Calculations on the MoO2F2···CH3 pre-reaction complex for gas-phase abstraction leading to MoO2F + CH3F (doublet spin state) with ωB97M-V//ωB97X-D3(BJ) (remark: not checked against measurements) yield an enthalpy minus the summed enthalpies of the isolated reactants, all at 298 K of -7.8 kJ/mol. Calculations on the product complex of the gas-phase protolysis IrF6 + (CH3)3CNH2 → Ir((CH3)3CNH)F5 + HF (quartet) with r²SCAN-D4//ωB97X-D3(BJ) (remark: not checked against measurements; strong spin-orbit coupling is left out) yield an enthalpy minus the summed enthalpies of the isolated reactants, all at 298 K of -122.4 kJ/mol. With PW6B95-D3(BJ)//ωB97X-D3(BJ), we obtain for the prereaction complex for gas-phase formation of Nb(CH3O)F4 and HF from NbF5 and CH3OH by protonolysis (spin multiplicity 1) (remark: not checked against measurements) an enthalpy minus the summed enthalpies of the isolated reactants, all at 298 K of -88.9 kJ/mol. Calculations on a ligand-exchange intermediate for ZnCl2(g) + AlI3(g) → ZnClI(g) + AlClI2(g) (singlet spin state, old bonds retained alongside the new) with ωB97M-V//ωB97X-D3(BJ) (remark: not checked against measurements) yield an enthalpy minus the summed enthalpies of the isolated reactants, all at 298 K of -123.9 kJ/mol. With PW6B95-D3(BJ)//ωB97X-D3(BJ), we obtain for a ligand-exchange intermediate for ReCl5(g) + AlH3(g) → ReHCl4(g) + AlH2Cl(g) (triplet, with both the old and the new bonds, off the path) (remark: not checked against measurements; strong spin-orbit coupling is left out) an enthalpy minus the summed enthalpies of the isolated reactants, all at 298 K of -156.0 kJ/mol. With ωB97M-V//ωB97X-D3(BJ), we obtain for the reactant complex of the gas-phase reaction Mo(cyclo[CH2CHCHCHCHCHCH])(CO)2 + SiH3NHSiH3 → MoH(cyclo[CH2CHCHCHCHCHCH])(N(SiH3)2)(CO)2 (singlet; second reactant: a molecular model of an imide bridge; surface modeled: silicon nitride) (remark: not checked against measurements) an enthalpy minus the summed enthalpies of the isolated reactants, all at 298 K of -110.5 kJ/mol. With ωB97M-V//ωB97X-D3(BJ), we obtain for an intermediate of the gas-phase reaction Al(CH3CH(CH3)O)(CH3)2 + cyclo[OSiH2OSiH2OSiH2] → Al(OSiH2OSiH2OSiH2OCH(CH3)2)(CH3)2 (singlet, with both the old and the new bonds; second reactant: a molecular model of a siloxane ring of three Si; surface modeled: silica) (remark: not checked against measurements) an enthalpy minus the summed enthalpies of the isolated reactants, all at 298 K of -96.2 kJ/mol. Calculations on an intermediate of the gas-phase oxidative addition Mo(CH2CHCH2)Cp(CO) + H2 → MoH2(CH2CHCH2)Cp(CO) (singlet spin state, old bonds retained alongside the new) with PBE0-D3(BJ)//ωB97X-D3(BJ) (remark: not checked against measurements) yield an enthalpy minus the summed enthalpies of the isolated reactants, all at 298 K of -89.8 kJ/mol. Calculations on the prereaction complex for gas-phase formation of Ta(NH2NH)F4 and HF from TaF5 and N2H4 by protonolysis (spin multiplicity 1) with ωB97M-V//ωB97X-D3(BJ) (remark: not checked against measurements) yield an enthalpy minus the summed enthalpies of the isolated reactants, all at 298 K of -137.8 kJ/mol. Calculations on the reactant complex of the gas-phase abstraction Ir(EtCp)(cod) + H → Ir(cyclo[C(CH2CH2)CHCHCHCH])(cod) + H2 (doublet; cod: 1,5-cyclooctadiene) with ωB97M-V//ωB97X-D3(BJ) (remark: not checked against measurements) yield an enthalpy minus the summed enthalpies of the isolated reactants, all at 298 K of 0.7 kJ/mol. With ωB97M-V//ωB97X-D3(BJ), we obtain for the product complex of the gas-phase ligand exchange SnCl4 + Al(C2H5)3 → Sn(C2H5)Cl3 + Al(C2H5)2Cl (singlet) (remark: not checked against measurements) an enthalpy minus the summed enthalpies of the isolated reactants, all at 298 K of -175.7 kJ/mol. Calculations on the gas-phase reactant complex for MoO2Br2 + Si(OH)(NH2)3 → MoO(OSi(NH2)3)(OH)Br2 (singlet; second reactant: a molecular model of a silanol on nitride; surface modeled: silicon nitride) with ωB97M-V//ωB97X-D3(BJ) (remark: not checked against measurements) yield an enthalpy minus the summed enthalpies of the isolated reactants, all at 298 K of -79.6 kJ/mol. With ωB97M-V//ωB97X-D3(BJ), we obtain for the Al(C2H5)3···CH3 pre-reaction complex for gas-phase abstraction leading to Al(CH3CH)(C2H5)2 + CH4 (doublet spin state) (remark: not checked against measurements) an enthalpy minus the summed enthalpies of the isolated reactants, all at 298 K of -27.8 kJ/mol. With r²SCAN-D4//ωB97X-D3(BJ), we obtain for the precursor complex for the gas-phase MoOCl4 + SiH2 → MoO(SiH2Cl)Cl3 insertion (spin multiplicity 1) (remark: not checked against measurements) an enthalpy minus the summed enthalpies of the isolated reactants, all at 298 K of -113.8 kJ/mol. Calculations on the reactant complex of the gas-phase protolysis MoOCl4 + CH3CH(CH3)OH → MoO(CH3CH(CH3)O)Cl3 + HCl (singlet) with ωB97M-V//ωB97X-D3(BJ) (remark: not checked against measurements) yield an enthalpy minus the summed enthalpies of the isolated reactants, all at 298 K of -74.8 kJ/mol. With ωB97M-V//ωB97X-D3(BJ), we obtain for an intermediate of the gas-phase ligand exchange Ru(MeCp)2 + AlH3 → RuH(MeCp) + AlH2(MeCp) (singlet spin state, old bonds retained alongside the new) (remark: not checked against measurements) an enthalpy minus the summed enthalpies of the isolated reactants, all at 298 K of -19.3 kJ/mol. Calculations on the product complex of the gas-phase ligand exchange Cu(acac)2 + BH3 → CuH(acac) + BH2OC(CH3)(CHC(CH3)(O)) (doublet; acac: acetylacetonate) with PBE0-D3(BJ)//ωB97X-D3(BJ) (remark: not checked against measurements) yield an enthalpy minus the summed enthalpies of the isolated reactants, all at 298 K of -88.7 kJ/mol. Calculations on the Si(OH)(OSiH3)3···C6H5NHCH3 product complex formed from C6H5NH2 and Si(OCH3)(OSiH3)3 in the gas phase (singlet; second reactant: a molecular model of a methoxy group; surface modeled: silica) with r²SCAN-D4//ωB97X-D3(BJ) (remark: not checked against measurements) yield an enthalpy minus the summed enthalpies of the isolated reactants, all at 298 K of -70.0 kJ/mol. Calculations on the product complex for the gas-phase protonolysis reaction Rh(CH2CHCH2)3 + HCl → Rh(CH2CHCH2)2Cl + CH3CHCH2 (spin multiplicity 1) with ωB97M-V//ωB97X-D3(BJ) (remark: not checked against measurements) yield an enthalpy minus the summed enthalpies of the isolated reactants, all at 298 K of -105.1 kJ/mol. Calculations on the reactant complex of the gas-phase abstraction WH2Cp2 + OH → WHCp2 + H2O (doublet spin state) with r²SCAN-D4//ωB97X-D3(BJ) (remark: not checked against measurements; strong spin-orbit coupling is left out) yield an enthalpy minus the summed enthalpies of the isolated reactants, all at 298 K of -152.7 kJ/mol. With r²SCAN-D4//ωB97X-D3(BJ), we obtain for the post-reaction complex of the ligand exchange TiBr4 + AlH(CH3)2 → TiHBr3 + Al(CH3)2Br in the gas phase (spin multiplicity 1) (remark: not checked against measurements) an enthalpy minus the summed enthalpies of the isolated reactants, all at 298 K of -61.1 kJ/mol. With PW6B95-D3(BJ)//ωB97X-D3(BJ), we obtain for the post-reaction complex of the ligand exchange MoF5 + SiH2Cl2 → MoClF4 + SiH2ClF in the gas phase (doublet spin state) (remark: not checked against measurements) an enthalpy minus the summed enthalpies of the isolated reactants, all at 298 K of -74.6 kJ/mol. Calculations on the reactant complex of the gas-phase reaction Ru(tmm)(CO)2 + HOSiH2OSiH2OH → RuH(OSiH2OSiH2OH)(tmm)(CO)2 (singlet; second reactant: a molecular model of a pair of neighbouring silanols; surface modeled: silica; tmm: trimethylenemethane) with ωB97M-V//ωB97X-D3(BJ) (remark: not checked against measurements) yield an enthalpy minus the summed enthalpies of the isolated reactants, all at 298 K of -129.0 kJ/mol. With PW6B95-D3(BJ)//ωB97X-D3(BJ), we obtain for the reactant complex of the gas-phase protolysis ZnCl2 + HN(CH3)2 → Zn(N(CH3)2)Cl + HCl (spin multiplicity 1) (remark: not checked against measurements) an enthalpy minus the summed enthalpies of the isolated reactants, all at 298 K of -101.5 kJ/mol. Calculations on the initial complex formed between W(CO)5 and SiH2Cl2 in the gas phase before the oxidative-addition step that yields WH(SiHCl2)(CO)5 (spin multiplicity 1) with PW6B95-D3(BJ)//ωB97X-D3(BJ) (remark: not checked against measurements) yield an enthalpy minus the summed enthalpies of the isolated reactants, all at 298 K of -69.7 kJ/mol. Calculations on the product complex of the gas-phase silylation Ir(EtCp)(chd) + SiH4 → Ir(SiH3)(chd) + EtCpH (singlet; EtCpH: 1-ethylcyclopentadiene, chd: 1,3-cyclohexadiene) with ωB97M-V//ωB97X-D3(BJ) (remark: not checked against measurements) yield an enthalpy minus the summed enthalpies of the isolated reactants, all at 298 K of -23.5 kJ/mol. With PW6B95-D3(BJ)//ωB97X-D3(BJ), we obtain for the reactant complex of the gas-phase ligand exchange Pt(MeCp)(CH3)3 + AlH3 → PtH(CH3)3 + AlH2(MeCp) (spin multiplicity 1) (remark: not checked against measurements) an enthalpy minus the summed enthalpies of the isolated reactants, all at 298 K of -39.3 kJ/mol. Calculations on the product complex for the gas-phase abstraction reaction TiF4 + SiCl3 → TiF3 + SiCl3F (doublet spin state) with ωB97M-V//ωB97X-D3(BJ) (remark: not checked against measurements) yield an enthalpy minus the summed enthalpies of the isolated reactants, all at 298 K of -133.3 kJ/mol. With PBE0-D3(BJ)//ωB97X-D3(BJ), we obtain for the initial complex formed between MoBr4 and NH3 in the gas phase before the oxidative-addition step that yields MoH(NH2)Br4 (triplet spin state) (remark: not checked against measurements) an enthalpy minus the summed enthalpies of the isolated reactants, all at 298 K of -102.0 kJ/mol. Calculations on the product complex of the gas-phase ligand exchange Cu(acac)2 + SiH2Cl2 → CuH(acac) + SiHCl2OC(CH3)(CHC(CH3)(O)) (doublet; acac: acetylacetonate) with ωB97M-V//ωB97X-D3(BJ) (remark: not checked against measurements) yield an enthalpy minus the summed enthalpies of the isolated reactants, all at 298 K of 5.0 kJ/mol. Calculations on the prereaction complex for gas-phase formation of Nb(HCOO)I4 and HI from NbI5 and HCOOH by protonolysis (spin multiplicity 1) with PBE0-D3(BJ)//ωB97X-D3(BJ) (remark: not checked against measurements) yield an enthalpy minus the summed enthalpies of the isolated reactants, all at 298 K of -60.4 kJ/mol. With ωB97M-V//ωB97X-D3(BJ), we obtain for the reactant-side complex in the vapor-phase HfCl4 + SiH3OSiOSiH3 reaction producing Hf(SiCl(OSiH3)2)Cl3 (singlet; second reactant: a molecular model of a twofold Si, which is a silylene; surface modeled: silica) (remark: not checked against measurements) an enthalpy minus the summed enthalpies of the isolated reactants, all at 298 K of -73.2 kJ/mol.